We ran rigid-ion Morse (force field) on BaSr3Mg2Si4O14 [Cm] and found that its compression modulus is 71 GPa. We ran rev-vdW-DF2 on Pt2TeSCl4 [#1] and found that its compression modulus is 24 GPa. When Zn2InAl2 [#139] is calculated with PBEsol, the compression modulus is 67 GPa. We ran r²SCAN on ordered CuInTe0.5Se0.5S [#1] and found that its compression modulus is 61 GPa. When Nb2MoGe6 [#21] is calculated with PBEsol, the compression modulus is 165 GPa. When Hf3Ag [#223] is calculated with PET-OMAD-S (machine-learned potential), the compression modulus is 112 GPa. We ran MACE-MPA-0 (machine-learned potential) on Ni3Pt5Si8Ge8 [#139] and found that its compression modulus is 135 GPa. When Sc4TiN4 [I4/m] is calculated with PET-OMat-S (machine-learned potential), the compression modulus is 163 GPa. We ran r²SCAN on Ga3PAs2 [Pm] and found that its compression modulus is 78 GPa. We ran SevenNet-l3i5 (machine-learned potential) on Na6H2ClF3 [#8] and found that its compression modulus is 29 GPa. When Cs2Tl3Cl5 [#12] is calculated with PBEsol, the compression modulus is 16 GPa. We ran r²SCAN on HgAlGaTe2Se2 [P1] and found that its compression modulus is 33 GPa. When Zr3Ga7 [C2/m] is calculated with PET-OMat-S (machine-learned potential), the compression modulus is 93 GPa. We ran PBEsol on RhCo3 [#194] and found that its compression modulus is 224 GPa. When LaScCu2Ni2 [P-3m1] is calculated with PET-OMat-S (machine-learned potential), the compression modulus is 85 GPa. When Li2AcBS4 [#121] is calculated with PET-MAD-S 1.6 (machine-learned potential), the compression modulus is 64 GPa. When ScTiNi [#189] is calculated with SevenNet-0 (machine-learned potential), the compression modulus is 109 GPa. We ran PET-OMat-S (machine-learned potential) on HfRuNiZn [#47] and found that its compression modulus is 168 GPa. We ran PBEsol on BaSn2O3 [Pca21] and found that its compression modulus is 29 GPa. We ran PET-OMat-S (machine-learned potential) on SrNiGe3 [#107] and found that its compression modulus is 73 GPa. When Mg4IrRhGe2 [#187] is calculated with PET-OMat-S (machine-learned potential), the compression modulus is 93 GPa. We ran MACE-MPA-0 (machine-learned potential) on Cs4Pd2TeSe3 [Pm] and found that its compression modulus is 24 GPa. When CdMg2S2Se [#8] is calculated with PBEsol, the compression modulus is 55 GPa. We ran r²SCAN on GaAl2PSb2 [#44] and found that its compression modulus is 63 GPa.